Calculated properties

harmonic transition-state theory on rev-vdW-DF2 run on SiH3CH3* → SiH2CH3* + H* on W-precovered, Si-terminated tetragonal WSi2(112) (18.5 W/nm²), 1.24 nm² cell (remark: this method missed its lab check on clean surfaces' barriers; an adsorbed state may be short-lived; it may split as it lands; the barrier may be far too high, as the path may not begin at the reactant's lowest pose; the layer is metastable; the barrier may be far too high, as the top wasn't joined to the reactant; no saddle, as the path falls straight to the products) finished: log₁₀ of the forward rate constant kf (s⁻¹) at 200 °C = 7.1, log₁₀ of the forward rate constant kf (s⁻¹) at 300 °C = 8.1, log₁₀ of the forward rate constant kf (s⁻¹) at 400 °C = 8.7
LAK on r²SCAN geometries run on amorphous In-Ga-Zn-O (In:Ga:Zn = 10:1:1), O atom (bonded to 3 In; to 4 In without the defect; 2.92 Å from the defect) at an O vacancy (charge +2; the missing O was bonded to 3 In and 1 Ga; nearest metals Ga at 2.2 Å, In at 2.3 Å, In at 2.8 Å and Ga at 3.9 Å) (remark: such values missed their lab check; a learned potential made the glass; includes a lasting rearrangement of the glass) finished: C_Q(¹⁷O) = -3.82 MHz
optB88-vdW on rev-vdW-DF2 geometries run on adsorbate-free rutile-type GeO2(110), ordered monolayer of the phosphonic acid C6H7O3P (R-PO(OH)2 → RPO3H* + H*, R = phenyl, H* on a surface anion) (remark: not checked against measurements; sensitive to the slab's thickness; a small difference, which magnifies errors; at one density or more, a proton has passed between the heads, so the equation gives their average form) finished: incremental reaction energy per added molecule (2.80 → 3.74 nm⁻², negative if exothermic) = -1.9 eV
ωB97M-V/C-PCM//B3LYP-D4 run on aqueous etching of the B–O linkage of the cluster BF2-OSi(OH)3, modelling borosilicate glass, by HF in combination with H3PO4, 3 further explicit waters, etchant at 1 mol/L, its parts already together, associative path (remark: this method missed its lab check; rough, as its top isn't a saddle) finished: activation free energy at 25 °C (largest rise from the reactants or any earlier minimum) = 83.2 kJ/mol, log₁₀(k_TST/s⁻¹) per bond (25 °C, [preassociated etchant] = 1 M) = -1.8